Computed values

Ni$_{7}$RhAl$_{8}$ (Fd$\bar{3}$m), far pair / r2SCAN / shortest Rh–Rh distance 4.991 Å